Simulation summary

1. Co2ZrSc [Fm-3m]: PBEsol (remark: doubtful) net spin moment 0.25 μB/atom
2. MoBr4 [C2/m]: HSE06 net spin moment 0.20 μB/atom
3. Cs2TlRuF6 [Fm-3m], (110) surface, 9.8 Å film: HSE06 net spin moment 0.10 μB/atom
4. (11-20)-oriented Pd3Fe surface [R-3m], 6.8 Å thick layer: HSE06 (remark: doubtful: the cells may be in different spin or electronic states, so their differences needn't come from the stated change) net spin moment 1.02 μB/atom
5. Al5Cu4Rh, film, in (110) orientation,, parent-cubic {310} orientation, thickness of about 9 Å, with replacement of the outermost copper by cobalt: HSEsol (remark: doubtful) net spin moment 0.18 μB/atom
6. V2ZrTe6 [C2/m], ultrathin sheet, 2 monolayers: r2SCAN (remark: doubtful: the cells may differ in a second way, such as a distortion that only some of them made, so their differences needn't come from the stated change) net spin moment 0.32 μB/atom
7. NiWO4 [P2/c], (010) surface, 16.9 Å film: r2SCAN (remark: not the ground state) net spin moment 0.33 μB/atom
8. FeCoTe4 [P2/m], sheet, 2 layers: r2SCAN net spin moment 0.32 μB/atom